{"formula": "CaNiSb2", "sg": "No. 129", "case": "neutral antisite Sb on the Ni sublattice, 32-atom cell", "xc": "DFT-HSE06", "density of states within about 0.4 eV of the Fermi energy [states/eV per atom]": 0.373}
{"formula": "PdAl2", "sg": "Fm-3m", "xc": "rev-vdW-DF2", "remark": "doubtful", "density of states within about 0.4 eV of the Fermi energy [states/eV per atom]": 0.345}